First-principles data

| Crystal | Case | Method | Remark | Stable charge across the gap of β-Ga2O3 [e] |
|---|---|---|---|---|
| an O vacancy with added F near the interface of amorphous Al2O3 on β-Ga2O3(-201) | 3.1 Å into the amorphous Al2O3 from interface 1 | r²SCAN | one site in one model; shallow levels aren't counted | 1 |